* CF2 on the 2×1 reconstructed Si(100) surface terminated by one Cl per dimer atom, coverage 0.85 × 10¹⁴ cm⁻², molecular state: rev-vdW-DF2//r²SCAN+rVV10 (remark: not checked against measurements; at best metastable, as a reacted form is lower in r2SCAN+rVV10) adsorption energy (negative if bound) -0.11 eV
* MoH2Cp adsorbed on Mo(111): rev-vdW-DF2 (remark: this method missed its lab check) energy of formation from Mo(s), CH4(g) and H2(g) 2.44 eV